Simulation summary

1. wurtzite SrO, stress-free: HSE06 on r²SCAN+rVV10 geometries (remark: not checked against measurements; the wurtzite cell's phonons weren't tested) energy relative to the rock-salt phase 126.9 meV per formula unit
2. Al0.25Ga0.75N capped with Si3N4 on its polar surfaces, N atom (bonded to 3 Si at 1.71 to 1.83 Å; 6.3 Å from the defect's centre; 5.7 Å into the amorphous Si3N4 from the interface at the metal face (0001) of Al0.25Ga0.75N) at interstitial H (charge +1; 1.5 Å into the amorphous Si3N4 from the interface at the metal face (0001) of Al0.25Ga0.75N) in a stack: r²SCAN ΔSCF on HSE06 geometries (remark: atoms' shifts narrowly missed their lab check; one small model of the interface) core-level N 1s binding-energy shift (relative to the same atom without the defect) 0.21 eV
3. extra Ga atom in ordinary-density amorphous SiO2 built by bond switching, charge +3, Fermi level at mid-gap, mean over cells' lowest sites: PBEsol on r²SCAN geometries (remark: not checked against measurements; the glass is a bond-switching model) solution energy (against bulk Ga) 6.83 eV, solution energy (against a free Ga atom) 3.76 eV
4. β-Si3N4(0001) with 6.0 NH2 and 6.0 NH per nm², band of the antisymmetric N-H stretch of weakly hydrogen-bonded NH2 bonded to Si (5 modes per cell) at the reacting site before the step N-H* + Hf(NEtMe)4 → N-Hf(NEtMe)3* + HNEtMe, 1.5 nm² cell: PBEsol (remark: not checked against measurements) infrared intensity (per cell, field normal to the surface) 38 km/mol
5. splitting of surface-bound NH into hydrogen and nitrogen adatoms on the (110) face of molybdenum already carrying 12.5 NH per square nanometer, 1.12 nm² cell: RPBE//rev-vdW-DF2 (remark: the layer rearranges into a higher form than its reference, and a lower one may exist) activation barrier from the adsorbed reactant 1.41 eV
6. amorphous InGaZnO4, O atom (neighbours Ga at 1.82 Å (which has 3 O), Ga at 1.84 Å (4 O), Zn at 1.99 Å (4 O); 3.09 Å from the defect) at an O vacancy (charge +1; the missing O was bonded to 1 In, 1 Ga and 2 Zn; nearest metals Ga at 1.9 Å, Zn at 2.0 Å, In at 2.5 Å, Zn at 2.6 Å and Zn at 3.3 Å): r²SCAN (remark: a learned potential made the glass; it may ionize in a larger cell; this form is never the stable one in HSE06) net s spin on the atom (in its PAW sphere) 0.004 electrons, net p spin on the atom (in its PAW sphere) 0.032 electrons
7. clean Ru(0001), reaction HfCp(NMe2)3 → C11H22HfN3* + H* (by C-H scission; HfCp(NMe2)3 = (cyclopentadienyl)tris(dimethylamido)hafnium) at a full inhibitor layer of CF3COOH (bound by CF3COOH → C2O2F3* + ½ H2; 6.3 per nm²), less one molecule per cell,, 1.57 nm² cell: optB88-vdW//r²SCAN+rVV10 (remark: not checked against measurements; a product has no bond to the surface, and might desorb) reaction energy (from the separated reactants to the adsorbed products) -1.32 eV
8. dissociative electron attachment to gas-phase IrOF3 yielding O⁻ and IrF3: CCSD(T)//ωB97X-D3(BJ) (remark: not checked against measurements; some of this molecule's thresholds have a large triples correction) thermochemical threshold energy at 0 K 2.73 eV
9. the gas-phase reaction Mo(cyclo[CH2CHCHCHCHCHCH])(CO)2 + HOSiH2OSiH2OH → MoH(cyclo[CH2CHCHCHCHCHCH])(OSiH2OSiH2OH)(CO)2, second reactant: a molecular model of a pair of neighbouring silanols; surface modeled: silica: PW6B95-D3(BJ)//ωB97X-D3(BJ) (remark: not checked against measurements; a proton relay through the neighboring OH wasn't searched, and can be far lower) activation enthalpy at 298 K (from separated reactants, singlet path) -10.1 kJ/mol
10. HfO2-covered Si(001), Si dangling bond (backed by two Si and one O) (charge -1; 0.3 Å into the Si from the interface; nearest its centre are Si at 0.0 Å, O at 1.7 Å and Si at 2.4 Å) in a stack: PBEsol on HSE06 geometries (remark: atoms' shifts narrowly missed their lab check; one small model of the interface) initial-state O 1s binding-energy shift caused by the defect (one atom 3.7 Å from the defect's centre) 0.10 eV, initial-state Si 2p binding-energy shift caused by the defect (one atom 3.8 Å from the defect's centre, the lower in value of 2 sorts there) -0.25 eV, initial-state Si 2p binding-energy shift caused by the defect (one atom 3.8 Å from the defect's centre, the higher in value of 2 sorts there) -0.13 eV, initial-state Hf 4f binding-energy shift caused by the defect (one atom 3.8 Å from the defect's centre) 0.01 eV, initial-state Si 2p binding-energy shift caused by the defect (mean over 2 atoms 3.9 Å from the defect's centre) -0.25 eV, initial-state Si 2p binding-energy shift caused by the defect (mean over 2 atoms 4.0 Å from the defect's centre) -0.26 eV
11. amorphous ZrSiO4, reaction Zr-O + H2O → Zr-OH + H-O of one molecule with one Zr-O bond, at one 2.02 Å bond picked for a low product, with the attacked Zr bonded to 6 O, and the leaving O to 3 Zr at angles of 92° and 159° to the bond, at the transition state: r²SCAN+rVV10 (remark: a learned potential made the glass; other bonds change too; the attacked bond doesn't fully break; a higher saddle may lie on the way) Bader charge of the attacked Zr 2.72 e, Bader charge of the leaving O -1.34 e, Bader charge of the molecule's O -1.28 e, Bader charge of the transferred H 0.65 e
12. one Ti atom on free-standing pristine graphene, at 2% biaxial tension, where it lands, in a periodic sheet of 72 atoms: r²SCAN+rVV10 work function (on the atom's side) 3.61 eV
13. amorphous HfO2 with 6.7×10¹⁴ OH/cm², (cyclopentadienyl)tris(dimethylamido)hafnium adsorbed on a full inhibitor layer of pyrrole (bound by pyrrole + OH* → C4H4N* + H2O; 3.3 per nm²), less one molecule per cell,, 1.19 nm² cell: r²SCAN+rVV10 (remark: one patch of a glass that a learned potential made) shortest distance from the molecule's C to the surface's H 2.08 Å, height of the precursor's Hf above the undisturbed layer's top heavy atom 0.1 Å, net Bader charge of the adsorbed molecule 0.00 e
14. O-site N in amorphous Ga-Zn mixed oxide ([Ga]:[Zn] = 2:1), at an O site originally bonded to Ga at 1.85 Å, Ga at 1.90 Å, Ga at 1.90 Å: HSE06 (remark: a learned potential made the glass; not checked against measurements, and a related check on crystals missed; one site in one model) reaction energy of filling the O vacancy (negative if favourable) (from ½N2, charge 0 when empty and -1 when filled, Fermi level at the conduction band minimum) -0.73 eV, reaction energy of filling the O vacancy (negative if favourable) (from ½N2, charge +2 when empty and -1 when filled, Fermi level at the conduction band minimum) -2.26 eV
15. HfSiO4 in I41/amd, vacancy of Hf, charge -3, spin 1/2, about Cs symmetry, nucleus: O with 1 Si at 1.61 Å and 2 Hf at 2.13 to 2.30 Å, 2.74 Å from the atom with the most spin, mean of 2 alike: HSE06 (remark: this charge is never the stable one) principal ¹⁷O hyperfine value (smallest in size) 3.06 MHz, principal ¹⁷O hyperfine value (middle in size) 3.26 MHz, principal ¹⁷O hyperfine value (largest in size) -9.39 MHz, core-polarization part of the isotropic ¹⁷O hyperfine coupling 3.22 MHz
16. polar orthorhombic (Pca21) ZrO2 with Gd on 12.5% of the cation sites and compensating vacancies on 3.12% of the O sites, (001) film at 0% biaxial strain, one quasi-random Zr28Gd4O62 cell: r²SCAN+rVV10 (remark: not checked against measurements; a more distorted form of the stress-free polar phase is lower) mean static permittivity (at fixed strain) 26.5, static permittivity normal to the film (at fixed strain) 32.7, mean optical permittivity 4.88, static permittivity along the long axis a (at fixed strain) 20.8, static permittivity along b (at fixed strain) 26.1, static permittivity along the polar axis c (at fixed strain) 32.7
17. clean (110) surface of RuAl, C atom (bonded to 2 F and C, and to Ru of the surface; one of 2 alike) of intact adsorbed hexafluorobutadiene, coverage 1.00 per nm²: RPBE ΔSCF on r²SCAN+rVV10 geometries (remark: not checked against measurements; at best metastable, as a reacted form is lower) core-level C 1s binding-energy shift (relative to C bonded to 2 F and C in gaseous C4F6, after adding the adsorbate-free surface's work function) -3.55 eV
18. a bilayer of α-In2Se3-type Ga2S3 (fourfold side down) midway between AbBcA BaAcB and AbBcA CbBaC stacking, sites lettered from the bottom, anions in capitals: HSE06-D3(BJ) on r²SCAN+rVV10 geometries (remark: not checked against measurements) electrostatic potential step (vacuum above minus below) -3310.0 mV
19. the gas-phase dissociation SiCl3(OSiMe3) → SiCl3 + OSiMe3: ωB97M-V//ωB97X-D3(BJ) (remark: not checked against measurements) bond dissociation energy at 0 K 5.92 eV
20. polar o-Hf0.5Zr0.5O2 with 3.12% of the cations replaced by Si, stress-free, one quasi-random Zr16Hf15SiO64 cell, single domain, axis 1 the long one and 3 along the polarization as counted from fluorite: r²SCAN+rVV10 (remark: not checked against measurements) elastic constant C44 91 GPa, elastic constant C55 93 GPa, elastic constant C66 127 GPa
21. C14 CdCu2: LAK (remark: not checked against measurements) Fermi surface area summed over both spins 31.7 Å⁻², mean Fermi velocity 9.36 ×10⁵ m/s, density of states at the Fermi level 0.339 states/(eV atom)
22. gas-phase ion-pair formation e⁻ + NsBu2 → CH3CH2CH(CH3)NC(CH3)CH2CH3⁺ + H⁻ + e⁻, parent molecule: di-sec-butylaminyl radical: ωB97M-V//ωB97X-D3(BJ) (remark: not checked against measurements) thermochemical threshold energy at 0 K 8.43 eV
23. diamond (C), Al-H pair (Al_C–H_i), charge 0, Cs symmetry, local vibrational mode: the highest of 2, an asymmetric C-H-Al stretch: r²SCAN harmonic wavenumber 2854 cm-1, harmonic wavenumber (D in place of the defect's H) 2084 cm-1, harmonic wavenumber (¹³C in place of ¹²C at a C 1.10 Å from the defect's H) 2849 cm-1
24. gaseous VI3, name: vanadium triiodide: ωB97M-V//ωB97X-D3(BJ) (remark: the singlet is spin-contaminated, so the true gap is probably about twice this) electronic energy of the singlet relative to the triplet 0.46 eV